According to r2SCAN+rVV10, TiFeO4 (I-4m2) has a mean density of states in a window of roughly ±0.4 eV centred on E$_F$ of 0.154 states/eV per atom, a spin polarisation of the electronic states near the Fermi level of 48.74 % and a maximum spin magnetic moment on a single atom of 3.358 Bohr magnetons.
According to DFT (r2SCAN), a Sr$_{\mathrm{Ca}}$ center in tetragonal Ba$_2$CaMg$_3$ (P4/mmm, No. 123) (1 in 4) has a unit cell dimension a of 4.271 Å, a lattice parameter c of 12.72 Å, an average bond length at the dopant site (8 nearest neighbors) of 3.582 Å and a ΔV$_{atom}$/V$_{atom}$ of 1.379 %.